First-principles data

Task: estimate the DFT (r2SCAN) result for trigonal SrIr2P2 (P3221).
Answer: gap slope with pressure 12.5 meV/GPa, calculated gap slope with log volume -1.78 eV, calculated least direct gap slope with log volume -1.78 eV and hydrostatic bulk modulus 142 GPa

Q: What does r2SCAN+U give for monoclinic Li2MnF5 (C2/c)?
A: The gap slope with pressure is -26.8 meV/GPa, the calculated gap slope with log volume is 1.48 eV, the calculated least direct gap slope with log volume is 1.32 eV, the log moment slope with log volume is 0.06 and the hydrostatic bulk modulus is 55.3 GPa.